rearranged configuration of clean monoclinic HfO<sub>2</sub>(001) after HBr adsorption at 11.4 molecules/nm², removal of one surface atom as H2O(g), 1.05 nm^2 surface supercell by RPBE//r2SCAN+rVV10 (remark: not checked against measurements; a rebuilt layer, which a real surface needn't reach; an upper bound) -> energy required for removal at the least strongly held site found, any ligands being taken from the surface 0.32 eV
monoclinic Ga<sub>2</sub>O<sub>3</sub>, Ga-site Pd (PdGa), Ga site with 6 O ligands, mean bond length 2.00 Å, net spin moment 1 μB when the charge is 0 and 2 μB when it is -1 by hybrid DFT (HSE06) -> acceptor ionization energy (-/0) 3.15 eV, (-/0) level's depth below the conduction band minimum 1.06 eV
initially bare Ru(10-10), after adsorbing 13.1 N per nm², reaction 1/2 N2(g) → N(surface), 0.92 nm² cell by r2SCAN+rVV10 (remark: this method missed its lab check; a rebuilt layer, which a real surface needn't reach; r2SCAN+rVV10's magnetism here may be an artefact) -> average reaction energy from zero to this coverage -0.35 eV, mean differential reaction energy over the coverage step from 8.7 per nm² to this coverage 0.32 eV
baddeleyite (ZrO<sub>2</sub>), Al-C pair (AlZr–CO), charge +2, at a 3-fold site of O, C1 symmetry, atom: the defect's C, with 2 O, 1 Al and 1 Zr as neighbours by DFT (r2SCAN) -> largest wavenumber from the one-atom partial Hessian (rest of the lattice frozen) 997 cm-1, single-atom vibrational frequency along the axis of intermediate stiffness with all other atoms frozen 835 cm-1, single-atom vibrational frequency in the softest direction with all other atoms frozen 489 cm-1
SiH3N(C(CH3)(NCH(CH3)2))(CH(CH3)2) adsorbed on Cu(111) by detailed balance with unit sticking on optB88-vdW//rev-vdW-DF2 (remark: the same calculation in rev-vdW-DF2 missed its lab check on binding energies; a lower, chelated state may have been missed) -> common logarithm of the desorption rate coefficient k<sub>des</sub> in s⁻¹ at 200 °C 9.9, common logarithm of the desorption rate coefficient k<sub>des</sub> in s⁻¹ at 300 °C 11.5, common logarithm of the desorption rate coefficient k<sub>des</sub> in s⁻¹ at 400 °C 12.6
Ti-O bond-breaking reaction in aqueous etching of Ti silicate by the F⁻ ion (cluster model Ti(OSiH<sub>3</sub>)<sub>2</sub>(OH)-OSiH<sub>3</sub>), 3 additional explicit waters, etchant concentration 1 mol/L, via initial coordination of the entering group to the metal by PBE0-D3(BJ)/SMD//B3LYP-D4 (remark: this method missed its lab check; the change with temperature is unreliable; the metal has fewer neighbors than in many solids, so may react far more easily than its film; the metal may hold too few waters; ωB97M-V's barriers on metals are below measured ones; forms with a further bridge, which can be much lower, were left out) -> log10 of the pseudo-first-order Eyring rate constant per bond in s⁻¹ at 80 °C and 1 mol/L etchant 5.9
BPSG (Si<sub>28</sub>B<sub>6</sub>P<sub>4</sub>O<sub>75</sub> model, Si:B:P = 14:3:2), reaction P=O + HCl → P(Cl)-OH of one molecule with one P=O bond, at one 1.46 Å bond picked as typical, with the attacked P bonded to 4 O, and the double bond's O to 1 P by PBE0-D3(BJ) on r2SCAN+rVV10 geometries (remark: the same calculation in r2SCAN+rVV10 missed its lab check on reaction energies; the glass is a bond-switching model; the molecule splits at another bond first) -> ΔE<sub>rxn</sub> (vs. free molecule + empty glass, negative = favourable) 0.89 eV
InGaZnO4 (R3m) with Hf on 4% of the In sites (4.9×10²⁰ cm⁻³), crystal with Ga and Zn in separate layers, periodic array of neutral dopants, at the undoped r2SCAN lattice, site symmetry 3m, no spin-orbit coupling by TASK on r2SCAN geometries (remark: the same calculation in HSE06 missed its lab check; another form is close in energy, and other methods may prefer it) -> E<sub>F</sub> relative to the VB edge 3.376 eV, increase in the optical gap ΔE<sub>g</sub>,opt 0.713 eV, optical m* for n-type carriers 0.373 mₑ, bare plasma energy 1.35 eV
a shorted capacitor of polar (Pca21) Hf0.5Zr0.5O2 (001) between N-ended TiN(111) electrodes, 8 cation planes thick, ordered alloy, rock-salt TiN strained to fit the film, abrupt single-domain model, polarization counted from cubic fluorite, with 1/2 H added for each outermost cation at its top interface, polarized away from the top interface, at the interface that the polarization points away from by r2SCAN+rVV10 (remark: not checked against measurements; an electrode reconstructed; the film reconstructed here) -> N<sub>contacts</sub>/A for H(film)–N(electrode) 3.8 per nm², minimum d(H–N) across the interface (film H, electrode N) 1.03 Å, mean separation of film H and electrode N atoms in contact across the interface 1.03 Å, N<sub>contacts</sub>/A for O(film)–Ti(electrode) 7.6 per nm², minimum d(O–Ti) across the interface (film O, electrode Ti) 1.90 Å, mean separation of film O and electrode Ti atoms in contact across the interface 1.98 Å
zincblende InP, In-site Ti (TiIn), overall spin moment 0 μB when the defect charge is +1, 1 μB when it is 0 by HSE06 + one-dimensional multiphonon theory (remark: depends on where the coupling is taken; such values missed their lab check badly, and real capture can be far faster) -> hole-capture cross section of the 0 charge state at room temperature, direct multiphonon process 2.8e-21 cm², hole-capture cross section of the 0 charge state at 150 K, direct multiphonon process 4.9e-22 cm², hole-capture cross section of the 0 charge state at 450 K, direct multiphonon process 8.9e-21 cm², hole trapping coefficient at room temperature via direct multiphonon emission, trap charge state 0 prior to capture 4e-14 cm³/s, E<sub>a</sub>(σ<sub>p</sub>) near 300 K, q = 0 before capture 0.08 eV
adsorbate-free Pt(110), recoil ejection of Pt from the surface, 6.973 eV of kinetic energy imparted along the outward normal to the outermost Pt, bound to the surface by 7 Pt–Pt bonds, 0.87 nm² supercell at 0 K, one MD run by r2SCAN molecular dynamics -> E<sub>⊥</sub>(Pt) at t = 236.06 fs 0.50 eV, E<sub>⊥</sub>(Pt) at t = 314.06 fs 0.29 eV
F-adsorbed Nb(110) (θ = 3.3 F/nm², initially adsorbate-free surface), 0.92 nm^2 surface supercell by rev-vdW-DF2//r2SCAN+rVV10 (remark: r2SCAN+rVV10 missed its lab check on level shifts) -> work function (WF) 4.58 eV, ΔWF vs. unmodified surface -0.14 eV
1T-HfS2 (space group P-3m1), Se on S's site by DD-RSH-CAM -> only stable charge state q 0.00 e
β-Ga2O3 (C2/m) with Mn on 4.17% of the Ga sites (1.6×10²¹ cm⁻³), periodic array of neutral dopants, site beside 6 O, at the undoped r2SCAN lattice, site symmetry m, no spin-orbit coupling by LAK on r2SCAN geometries (remark: not checked against measurements; another form is close in energy, and other methods may prefer it) -> calculated mean energy of the second-lowest spin-majority Mn d level within the gap, measured from the valence-band maximum 2.81 eV, calculated bottom of the second-lowest majority-spin Mn d level in the gap (above the valence band edge) 2.74 eV, calculated top of the second-lowest majority-spin Mn d level in the gap (above the valence band edge) 2.86 eV, occupation of the second-lowest majority-spin Mn d level in the band gap 0.0 %, share on Mn of the second-lowest majority-spin Mn d level in the gap 66 %
alpha-Al2O3 (space group R-3c), C on Al's site next to La on Al's site, charge +2, C1 symmetry, local vibrational mode: the 2nd highest of 3 by DFT (r2SCAN) (remark: its lab check passed, but had no case like this) -> ¹²C→¹³C isotope shift of the harmonic frequency for the defect's C atom -40.9 cm-1
amorphous In-Ga-Zn oxide (In:Ga:Zn = 2:3:1), O atom (bonded to 2 Ga and 1 Zn; 3.69 Å from the defect) at an O vacancy (charge +2; the missing O was bonded to 2 Ga and 1 Zn; nearest metals Ga at 2.0 Å, Zn at 2.1 Å, Zn at 2.7 Å, Ga at 3.2 Å and Ga at 3.2 Å) by DFT (r2SCAN) (remark: such values missed their lab check; a learned potential made the glass; includes a lasting rearrangement of the glass) -> ¹⁷O quadrupole coupling constant (C_Q) 3.80 MHz, η (EFG) 0.88